DFT results

surface reaction HCHO_ads → HCO_ads + H_ads on Ru(0001) with 2.0 × 10¹⁴ cm⁻² of preadsorbed CH2CHCHCH2, simulation cell of 1.02 nm² in the surface plane / rev-vdW-DF2 (remark: not checked against measurements; an adsorbed state may be short-lived) / ΔE of reaction with adsorbates at infinite separation -0.32 eV
amorphous In-Zn oxide (In:Zn = 2:1), In atom (bonded to 6 O; to 5 O without the defect; 3.88 Å from the defect) at an O vacancy holding two H (charge 0; as two H on metals; the missing O was bonded to 3 In and 1 Zn; nearest metals In at 2.0 Å, In at 2.1 Å, In at 2.4 Å, Zn at 2.7 Å and In at 3.3 Å) / r2SCAN (remark: such values missed their lab check, which had only other elements; a learned potential made the glass) / QCC C_Q for In-115 -161 MHz / quadrupole asymmetry parameter η 0.52
P replacing Al at the coincidence-site interface joining the (110) face of NiAl to the N-terminated (000-1) face of wurtzite AlN, most open Al site substituted (one solute per 0.93 nm²), 8:11 commensurate cells, misorientation 12.4°, AlN strains 3.7% and -2.7% / r2SCAN (remark: not checked against measurements; an idealized interface, with no sites tried inside the AlN) / energy of the segregated solute minus that of the solute on a substitutional site in bulk NiAl -0.11 eV
zinc-blende GaP, point defect Pt_Ga, charge -2, spin 1/2, about Cs symmetry, nucleus: P with 3 Ga at 2.31 to 2.33 Å and 1 Pt at 2.32 Å, 2.32 Å from the atom with the most spin, mean of 2 alike / r2SCAN on HSE06 geometries (remark: the isotropic part lacks core polarization) / A_iso(³¹P) 38.1 MHz / ³¹P anisotropic hyperfine coupling constant b (A∥ = a + 2b) 13.0 MHz
baddeleyite (ZrO2), Mg_Zr–Ta_Zr pair, charge-state-specific ground-state geometry / HSE06 (remark: the supercell may bias an open shell's anisotropy; its two charges lie on unlike sites or axes; not checked against measurements) / Fermi level above EV at which the stable charge state changes between -1 and -2, for a hydrostatic volume change of -1.5% 5.054 eV / Fermi level above EV at which the stable charge state changes between -1 and -2, for a hydrostatic volume change of +1.5% 4.983 eV / defect level E(-1/-2) − Ev, (001) biaxial strain of -2% 5.213 eV / defect level E(-1/-2) − Ev, (001) biaxial strain of +2% 4.860 eV / (-1/-2) charge transition level above the VBM at -1% strain under uniaxial stress along [100] 5.062 eV / (-1/-2) charge transition level above the VBM at +1% strain under uniaxial stress along [100] 4.956 eV
amorphous oxide with a metal composition of In:Ga:Zn = 3:1:1, O atom (bonded to 2 In and 1 Zn; 2.99 Å from the defect) at an O vacancy holding two H (charge +2; as one H on metal and a hydroxyl; the missing O was bonded to 3 In and 1 Zn; nearest metals In at 2.1 Å, In at 2.2 Å, Zn at 2.7 Å, In at 2.7 Å and Zn at 2.9 Å) / r2SCAN (remark: not checked against measurements; a learned potential made the glass; without the cell's charged background, about 0.2 eV higher per unit of positive charge; with the core hole its sign may differ) / O 1s binding energy shift in the initial-state approximation, relative to the O mean in the pristine film 0.15 eV / initial-state O 1s core-level binding energy shift relative to the same atom in the defect-free structure 0.09 eV
an extra Rh atom in silicon-rich hydrogenated amorphous silicon nitride (SiN:H) with 13% H, charge +1, mean over cells' lowest sites / r2SCAN (remark: this method missed its lab check; the glass is a bond-switching model) / distance from Rh to its nearest neighbor 1.62 angstrom
shorted capacitor of polar (Pca21) Hf0.5Zr0.5O2 (001) on Ti-ended TiN(111) and under Pd(111), 8 cation planes thick, ordered alloy, rock-salt TiN and fcc Pd strained to fit the film, abrupt single-domain model, polarization counted from cubic fluorite, polarized toward the top interface / spin-polarized r2SCAN+rVV10 on geometries relaxed without spin (remark: the same calculation in HSE06 missed its lab check; the top electrode is strained by up to 5.4%) / Φn (P pointing away from the interface) 1.26 eV / electron SBH at the interface on the head side of the polarization vector 3.40 eV / hole Schottky barrier height with polarization pointing away from the interface 3.43 eV / Schottky barrier for holes ΦBp (P toward the contact) 1.28 eV
amorphous InGaZnO4 with an amorphous SiO2 overlayer (model #2), Si atom (bonded to 4 O at 1.61 to 1.64 Å; 6.1 Å from the defect's centre; 1.1 Å into the amorphous SiO2 from the interface) at an O vacancy with added H (charge +3; 0.6 Å into the amorphous InGaZnO4 from the interface) in a stack / r2SCAN ΔSCF on HSE06 geometries (remark: atoms' shifts narrowly missed their lab check; one small model of the interface; includes a wider rearrangement of the stack; atoms move off their sites; the passivant doesn't stay bonded at the defect; the frozen core made Si's shifts 12% too large in test molecules) / defect-induced shift in the Si 2p binding energy of the same atom 0.91 eV
ordered Hf0.5Zr0.5O2 (Pc), point defect N_O, O site, 2 Hf + 2 Zr neighbours at a mean 2.19 Å, net moment 0 μB at charge +7 and 1 μB at charge +6, metastable form at charge +6 / HSE06 (remark: it has rearranged away from the named sites; one charge is never the lowest (negative U); an unsure charge correction; a lower structure may be missing; such values missed their lab check) / Franck–Condon shift dFC in charge state +7, from the geometry of charge state +6 1.17 eV / Huang–Rhys factor in charge state +7, starting from the geometry of charge state +6 29 / effective phonon frequency ħΩ for charge state +7 in the +7/+6 configuration coordinate diagram 34 meV / effective phonon frequency ħΩ for charge state +6 in the +7/+6 configuration coordinate diagram 33 meV
amorphous Ga-Zn oxide (Ga:Zn = 1:5), O atom (bonded to 3 Zn; 3.62 Å from the defect) at an O vacancy (charge 0; the missing O was bonded to 4 Zn; nearest metals Zn at 1.5 Å, Zn at 1.7 Å, Zn at 2.4 Å, Zn at 2.9 Å and Zn at 3.0 Å) / r2SCAN (remark: not checked against measurements; a learned potential made the glass; includes a lasting rearrangement of the glass; with the core hole its sign may differ) / O 1s binding energy shift in the initial-state approximation, relative to the O mean in the pristine film -0.22 eV / initial-state O 1s core-level binding energy shift relative to the same atom in the defect-free structure 0.08 eV
α-Al2O3 (R-3c), C on Al's site next to Mg on Al's site, charge +2, spin 1, about C1 symmetry, nucleus: Mg with 6 O at 1.94 to 2.25 Å, part of the defect, 1.97 Å from the atom with the most spin / r2SCAN on HSE06 geometries (remark: the isotropic part lacks core polarization) / isotropic hyperfine constant a(²⁵Mg) 1.23 MHz / axial component b of the ²⁵Mg hyperfine tensor (A∥ = A_iso + 2b) -0.15 MHz